At the PET-OMat-S (machine-learned potential) level, Zr2NiIr3 (space group R-3m) shows a G_VRH of 96.12 GPa, an E_Hill of 251.4 GPa, a highest Γ-point phonon frequency of the simulation cell of 307.0 cm-1, an isotropic Poisson ratio (VRH) of 0.308, a longitudinal wave velocity of the polycrystalline aggregate of 4.983 km s⁻¹ and a transverse sound velocity vt of the polycrystalline aggregate of 2.624 km s⁻¹.
According to r²SCAN, hexagonal Ge1 Mn3 Sc2 (space group P6_3/mmc) (remark: doubtful: it includes the strain energy of another functional's geometry) has a heat of formation of -0.12 eV/atom.
According to HSEsol, substitutional C on the N site (site 2 of 6) in trigonal Al1 Ga2 N3 (space group P3m1) (x_C = 16.7%) has a calculated electronic gap between occupied and empty levels of 0.000 eV.
According to DFT-LDA, the (11-20) surface of RuCo2Ag (space group P3m1) (5.3 Å film) has a work function φ of 4.42 eV.
According to r²SCAN, a (100)-oriented slab of Nb3 Ru5 Ti2 (approximately 13 Å thick, {211} in cubic notation, with nickel replacing the outermost ruthenium) has a D(E) averaged from about 0.2 eV below to about 0.2 eV above EF of 0.570 states/eV per atom.
According to r²SCAN, As substituting for Se (site 2 of 2) in LaLuCu2O2Se2 (space group P4mm) (1 in 8) has a unit-cell edge length a of 3.931 Å, a length of lattice vector c of 8.802 Å, an avg. dopant–NN distance (4 neighbors) of 2.407 Å and a per-atom volume change ΔV/V0 of 0.272 %.
According to HSE, the (100) surface of In6Ga2Bi (space group C2/m) (9.6 Å film) (remark: doubtful: it includes the strain energy of another functional's geometry) has a γ_surf of 0.38 J m⁻².
According to r2SCAN+rVV10+SOC, trigonal C3 Hf1 Zr2(10-10) (space group P-3m1) (film thickness 11.4 Å) has a work function φ of 3.63 eV.
According to HSE, monoclinic Pt1 S6 Sn1 Ti1 (space group Cm) has a calculated Eg^dir of 1.753 eV.
At the HSE06@PBE level, the (110) surface of Zn2CdO3 (space group Cmc21) (10.1 Å film) shows a calculated E_gap of 2.28 eV.
According to r²SCAN, monoclinic Ir1 O4 Y1(0 0 1) (space group P2_1/c) (film thickness 7.2 Å) has an E_vac − E_CBM of 4.84 eV.
According to TM, Sc substituting for Cr in CrMnO4 (space group Cmcm) (1 in 6) (remark: not the ground state) has a calculated electronic gap between occupied and empty levels of 0.000 eV.
At the DFT-LDA level, MgYAl (space group P-62m) shows a calculated E_gap of 0.00 eV.
At the GGA-PBEsol level, substitutional Zn on the Al site (site 2 of 2) in trigonal Ag3 Al2 Cu1 (space group P3m1) (site fraction 1/8) shows a substitution energy E_sub of -0.06 eV.
According to r²SCAN, substitutional Ge on the P site in rhombohedral Ba1 Fe2 O8 P2 (space group R-3) (site fraction 1/8) has a unit-cell edge length a of 4.857 Å, a length of lattice vector c of 23.73 Å, an avg. dopant–NN distance (4 neighbors) of 1.750 Å and a per-atom volume change ΔV/V0 of 1.227 %.
At the vdW-DF3-opt1 level, cubic In1 Mg1 Ni1 Rh1(1 1 0) (space group F-43m) (film thickness 6.6 Å) (remark: doubtful: it includes the strain energy of another functional's geometry) shows a γ_surf of 1.47 J m⁻².
At the HSE level, triclinic C1 Cu4 Se7 Sn2 Zn2 (space group P1) (short dopant–dopant distance) (remark: doubtful: it includes the strain energy of another functional's geometry) shows a pair interaction energy E_int (negative values indicate attraction) of -0.164 eV.
At the GGA-PBEsol level, cubic Ir1 Ti1 V2(1 1 0) (space group F-43m) (film thickness 6.4 Å) shows a calculated E_gap of 0.00 eV.
At the r2SCAN+SOC level, a neutral Y-site vacancy in tetragonal Rh2 Ti2 Y1 (space group I4/mmm) (supercell of 25 atoms) shows a D(E) averaged from about 0.4 eV below to about 0.4 eV above EF of 0.837 states/eV per atom.
At the r²SCAN level, a neutral C-site vacancy in orthorhombic C1 O1 Zr4 (space group Pnc2) (supercell size: 24 atoms, reference: pure elements) shows a defect formation energy of 1.90 eV.
At the PET-MAD-S 1.6 (machine-learned potential) level, monoclinic Mo2 Sb3 (space group C2/m) shows a mean atomic volume of 21.6 Å3/atom.
At the GGA-PBEsol level, substitutional Co on the Rh site in tetragonal Ce1 Rh2 Si2 (space group I4/mmm) (site fraction 1/10) shows a substitution energy E_sub of 0.82 eV.
According to HSE, rhombohedral Cd1 Hg3 Mg1 S5 (space group R3m) has a calculated widest DOS gap near the Fermi level EF of 1.109 eV and a calculated electronic gap between occupied and empty levels of 1.109 eV.
According to r²SCAN, the (100) surface of RuB (space group Immm) (4.3 Å film) has a work function φ of 4.59 eV.